formula	symmetry	functional	remark	result	observed
Mo<sub>3</sub>P	I-42m	optB88-vdW//rev-vdW-DF2	not checked against measurements	formation energy (from solid Mo and black phosphorus) -0.31 eV per atom	-
D022 Al3Ta	I4/mmm	optB88-vdW//rev-vdW-DF2	-	formation energy -0.32 eV per atom	formation enthalpy = -95.3 kJ/mol (298 K, Knudsen effusion mass spectrometry)
CuH	P6<sub>3</sub>mc	RPBE//rev-vdW-DF2	not checked against measurements	formation energy 0.19 eV per atom	formation enthalpy = 5.1 kcal/mol (298 K)
beta-TiCl<sub>3</sub>	-	rev-vdW-DF2	not checked against measurements; has imaginary modes; open d shells are described poorly without a U	formation energy -1.80 eV per atom	TiCl3 (BiI3 type, R-3): formation enthalpy = -172.5 kcal/mol, or -1.87 eV/atom (298 K)
CdI2-type CoBr<sub>2</sub>	-	RPBE//rev-vdW-DF2	not checked against measurements; open d shells are described poorly without a U	formation energy (from solid Co and Br₂ gas) -0.32 eV per atom	-
VN	P-6m2	optB86b-vdW on r²SCAN geometries	-	formation energy -1.37 eV per atom	VN (Fm-3m): formation enthalpy = -217.2 kJ/mol (298 K)
ZnP2	P41212	optB88-vdW//rev-vdW-DF2	not checked against measurements	formation energy (from solid Zn and black phosphorus) -0.27 eV per atom	-
Ru<sub>2</sub>Al<sub>3</sub>	I4/mmm	r2SCAN	-	formation energy -0.78 eV per atom	-
3C-SiC	F-43m	rev-vdW-DF2	not checked against measurements	formation energy -0.26 eV per atom	formation enthalpy = -65.3 kJ/mol (cubic, beta, 298.15 K)
TaO<sub>2</sub>	I4<sub>1</sub>/a	RPBE//rev-vdW-DF2	not checked against measurements	formation energy -2.39 eV per atom	-
beta-RuP<sub>4</sub>	P-1	r²SCAN+rVV10//rev-vdW-DF2	not checked against measurements	formation energy (from solid Ru and black phosphorus) -0.54 eV per atom	-
Ti<sub>3</sub>O<sub>5</sub>	C2/m	r²SCAN+rVV10//rev-vdW-DF2	not checked against measurements	formation energy -3.29 eV per atom	formation enthalpy = -2459.4 kJ/mol, or -3.1862 eV/atom (298 K)